DFT results

| formula | space group | case | theory | remark | result |
|---|---|---|---|---|---|
| alpha-quartz silica | - | Va_{Si}–S_{O}, charge -2, atom: S with 1 O at 1.71 Å and 1 Si at 2.13 Å, part of the defect | r2SCAN ΔSCF | such values missed their lab check, which had only other elements | S 2p XPS chemical shift vs. S on the O site (q = 0) -0.93 eV; initial-state contribution to the S 2p core-level shift relative to substitutional S on the O site in charge state 0 -0.87 eV; core-hole screening contribution to the S 2p binding-energy shift with respect to substitutional S_O with charge 0 -0.06 eV |
| HNMe2 adsorbed on fluorinated rutile SnO2(110), with 4.7 terminal F and 4.7 bridging F per nm² | - | 0.78 intact molecules per nm² | rev-vdW-DF2//r2SCAN+rVV10 | not checked against measurements; the gap nearly closes, so it's sensitive to the cell and method; depends on the slab's thickness | energy of adsorption, negative when adsorption is favorable -1.28 eV |
| gaseous Ru(CO)2(CNMe)⁺ | - | doublet, cation of: dicarbonyl(methyl isocyanide)ruthenium | ωB97X-D3(BJ) | - | q_Hirshfeld(Ru) 0.52 e; lowest Hirshfeld charge on any carbonyl ligand 0.07 e; highest Hirshfeld charge on any carbonyl ligand 0.11 e; Hirshfeld charge on the methyl isocyanide ligand 0.31 e; Hirshfeld atomic spin population of ruthenium 0.98; lowest Hirshfeld ligand spin population ρ_s(CO) 0.00 |
| diamond (carbon) | - | S_{C} defect, defect charge +2, concentration 1e20 cm⁻³, carrier-phonon scattering not included | HSE06 (partly with r2SCAN force constants) + T-matrix and Boltzmann transport | the same calculation in r2SCAN missed its lab check on dopants that give free carriers; from a small supercell, whose images affect the defect strongly | κ_L (300 K, defect mass perturbation only) 1070 W/(m K); lattice thermal conductivity κ_L at 300 K including only the force-constant perturbation of the defect 1820 W/(m K) |
| amorphous 4:2:3 indium-gallium-zinc oxide | - | Ga atom (neighbours O at 1.81, 1.87 and 1.91 Å; nearest metal Zn at 2.95 Å; 1.91 Å from the defect) with the most spin in its sphere at an O vacancy (charge +1; the missing O was bonded to 1 In, 1 Ga and 1 Zn; nearest metals Ga at 1.9 Å, Zn at 2.4 Å, In at 2.5 Å, Zn at 2.9 Å and In at 3.5 Å) | r2SCAN meta-GGA | a learned potential made the glass; it may ionize in a larger cell; this form is never the stable one in HSE06 | atomic s spin population ρ_s in the PAW sphere 0.126 electrons; atomic p spin population (PAW sphere) 0.109 electrons; on-site d spin population (PAW sphere) 0.003 electrons |
| amorphous 1:3:6 indium-gallium-zinc oxide | - | O atom (bonded to 1 Ga and 3 Zn at 1.90 to 2.04 Å), defect-free, melt-quenched sample 3 | HSE06 on r2SCAN geometries | such values missed their lab check; a learned potential made the glass | ¹⁷O quadrupolar coupling constant C_Q -2.33 MHz |
| Na single atom on pristine 1T-phase TiS2 monolayer, free-standing | - | saddle-point geometry for through-sheet diffusion | r2SCAN+rVV10 | - | deformation energy, E_def, of the 2D sheet 3.20 eV |
| F adsorbed on clean Cu(111), coverage 9.1 nm⁻² | - | removal of one surface atom as Cu(g), 0.66 nm² surface cell | r2SCAN+rVV10 | not checked against measurements; an upper bound | energy required for removal at the least strongly held site found, any ligands being taken from the surface 4.49 eV |
| HZO | Pc | O_{i} defect, polar orthorhombic phase, Hf and Zr in alternate (001) planes, charge +1, spin 1/2, about C1 symmetry, nucleus: O with 2 Hf at 2.06 to 2.16 Å and 1 Zr at 2.14 Å, 2.54 Å from the atom with the most spin | HSE06 hybrid DFT | this charge is never the stable one | ¹⁷O isotropic hyperfine coupling constant -8.62 MHz; anisotropic ¹⁷O hyperfine coupling constant b (A∥ = a + 2b) -5.99 MHz; nuclear quadrupole coupling constant of ¹⁷O 2.32 MHz; asymmetry of the EFG tensor 0.23; Voronoi spin population of the atom 0.034 electrons; s contribution to the site's PAW-sphere spin magnetisation 0.001 electrons |
| atomic H adsorbed on amorphous Ta2O5 with 4.7 OH per nm² | - | coverage 0.79 per nm² | ωB97M-V//r2SCAN+rVV10 | not checked against measurements; one small patch, and a learned potential made the glass; the surface is metastable, as it has a lower form | energy of adsorption, negative when adsorption is favorable -1.74 eV; adsorption energy relative to ½ H2 0.62 eV |
| dinickel silicide | Pnma | 0.2 at.% Ni-rich | r2SCAN + dilute-defect thermodynamics | this method missed its lab check on diffusion in compounds | effective diffusion activation energy, Ni vacancy mechanism, c direction, 300 °C, including vacancy formation and migration 2.29 eV; effective activation energy for diffusion along c via the Si antisite-vacancy pair at 300 °C (formation + migration) 5.68 eV; effective diffusion activation energy, interstitial Ni, c direction, 300 °C, including formation and migration contributions 3.35 eV; effective diffusion activation energy, interstitial Si, c direction, 300 °C, including formation and migration contributions 5.83 eV |
| H-free amorphous silicon oxycarbide with 9 at.% C (Si42C10O64 model) | - | reaction Si-O + NH3 → Si-NH2 + H-O of one molecule with one Si-O bond, one bond selected for low TS and product energies, r = 1.68 Å, CN(attacked Si) = 3 O + 1 C, CN(leaving O) = 2 Si, angle at the leaving atom 125° | transition-state theory on r2SCAN+rVV10 | not checked against measurements; the glass is a bond-switching model; may be several orders of magnitude too high; no tunnelling or back reaction | decadic logarithm of the rate coefficient in s⁻¹ for a molecule in the site neighbouring the bond at 25 °C 4.5; log10 per-bond rate (s⁻¹, equilibrated with 1 bar of gas, 25 °C) 4.5 |
| nitrogen-on-oxygen substitutional defect in amorphous indium-gallium-zinc oxide (In:Ga:Zn molar ratio of 4:1:1) | - | O site, originally CN = 3 with r(O–Ga) = 1.85, 1.87 Å and r(O–In) = 2.13 Å | r2SCAN meta-GGA | a learned potential made the glass; not checked against measurements, and a related check on crystals missed; a single hole may be bound too weakly; one site in one model | defect correlation energy U_eff 0.82 eV |
| H-terminated Si(111) surface, one H atop each top Si atom, after Br substitution of 0.9 H nm⁻² | - | removal of one surface atom as SiBr(g), 1.15 nm² surface cell | RPBE//r2SCAN+rVV10 | not checked against measurements; an upper bound | energy required for removal at the least strongly held site found, any ligands being taken from the surface 5.19 eV |
| a-In-Ga-O (cation ratio In:Ga = 3:1) | - | O atom (bonded to 4 In at 2.14 to 2.19 Å), defect-free, melt-quenched sample 3 | HSE06 on r2SCAN geometries | such values missed their lab check; a learned potential made the glass | ¹⁷O quadrupolar coupling constant C_Q -1.42 MHz |
| gas-phase reaction Co(dmamp)3 → Co(dmamp)2 + dmamp | - | dmamp: 1-dimethylamino-2-methyl-2-propoxo | a collision-limit estimate on r2SCAN-D4//PBE0-D3(BJ) | not checked against measurements; a ground state's spin is unsure | log₁₀ of the upper-bound high-pressure-limit rate coefficient in s⁻¹ at 200 °C 3.9; log₁₀ of the upper-bound high-pressure-limit rate coefficient in s⁻¹ at 300 °C 6.8; log₁₀ of the upper-bound high-pressure-limit rate coefficient in s⁻¹ at 400 °C 8.8 |
| the gas-phase reaction Zn(NiPr2)2 → Zn(NHiPr)(NiPr2) + propene | - | - | ωB97M-V//PBE0-D3(BJ) | not checked against measurements | enthalpy of activation, ΔH‡, at T = 298 K for one step 257.6 kJ mol⁻¹; Gibbs free energy of activation at 298 K and 1 bar (one step) 256 kJ mol⁻¹; Gibbs free energy of activation at 500 K and 1 bar (one step) 255 kJ mol⁻¹; Gibbs free energy of activation at 700 K and 1 bar (one step) 253 kJ mol⁻¹ |
| a-Si3N4 surface bearing 4.3 NH2 groups and 4.3 NH groups per nm² | - | reaction C5H9O2* + H* → tBuCOOH at a full inhibitor layer of pivalic acid (bound by tBuCOOH + NH2* → C5H9O2* + NH3; 3.4 per nm²), 1.16 nm² supercell | rev-vdW-DF2//r2SCAN+rVV10 | r2SCAN+rVV10 missed its lab check on layers' densities and losses; its edge-sharing tetrahedra may be unusually reactive; one patch of a glass that a learned potential made; the slab has a lower form | ΔE_rxn to the adsorbed products 1.58 eV; E_rxn, separated final state 3.59 eV; byproduct desorption energy, E_des 2.01 eV |
| boron arsenide | F-43m | Mg replacing B at the coherent twin interface with (111) twin plane, ortho-twin, in the -1 charge state | r2SCAN (VASP) | not checked against measurements; uncertain by about 0.005 eV from the potential step across the fault | dopant segregation energy at the site closest to the fault plane, taken from the side of the polar fault with the lower dopant energy, negative values meaning segregation is favored -0.085 eV; dopant segregation energy at the most favorable site near the fault, taken from the side of the polar fault with the lower dopant energy, negative values meaning segregation is favored -0.146 eV |
| zincblende aluminum phosphide | F-43m | O_{P} defect, q = -1, O relaxed off-site, no electron–phonon scattering, defect density 1e20 cm⁻³ | HSE06 (partly with r2SCAN force constants) + T-matrix and Boltzmann transport | the same calculation in r2SCAN missed its lab check on dopants that give free carriers; the defect's scattering is probably a little low | κ_L reduction at 300 K 54 %; defect-induced thermal resistivity at 300 K 11 m K/kW |
| gaseous butanol (BuOH) | - | C atom (bonded to 2 H, O and C), free molecule | r2SCAN+rVV10 | - | r(C-H) 1.10 Å; r(C-O) 1.43 Å; C-C bond distance 1.51 Å |
| gaseous CHFClBr | - | name: bromochlorofluoromethane | ωB97X-D3(BJ) | - | ∠Br–C–H 108 deg; ∠Cl–C–F 110 deg; ∠Cl–C–H 109 deg; ∠F–C–H 110 deg |
| bare amorphous InGaZnO4 substrate | - | O atom (bonded to O, In and Zn of the surface) of adsorbed atomic O, 0.86 nm⁻² coverage | r2SCAN on r2SCAN+rVV10 geometries | one small patch, and a learned potential made the glass; a bond of the surface opens; less sure, as electrons probably drifted into a level that the hole pulls down | Bader charge of O with the core hole (hole charge included) -0.42 e; core-hole-induced increase in the adsorbate's Bader electron count (overestimates CT) 0.75 |
| biaxially strained (−1.5%) clean Si(001)-(2×1) | - | reaction In (adatom) + Si (top layer) → In (top layer) + Si (adatom) (incorporation of an adatom), 2.29 nm² surface cell | r2SCAN+rVV10 | - | mean adatom–host bond distance for indium 2.74 Å; avg. In-host bond distance (top-layer site) 2.61 Å |